First-principles data

Task: estimate the r2SCAN ΔSCF result for an O atom (neighbours Ga at 1.83 Å (which has 4 O), In at 2.03 Å (5 O), In at 2.26 Å (5 O); 2.41 Å from the defect) at interstitial H (charge -1; as H on metal; nearest metals Ga at 1.8 Å, In at 1.9 Å, Ga at 2.8 Å, In at 3.1 Å and In at 3.3 Å) in a-In–Ga–Zn–O with cation ratio In:Ga:Zn = 2:2:1 (remark: not checked against measurements; a learned potential made the glass; usually not the lowest form at this charge; without the cell's charged background, about 0.2 eV higher per unit of positive charge).
Answer: ΔBE(O 1s) relative to the O mean in the defect-free film -0.89 eV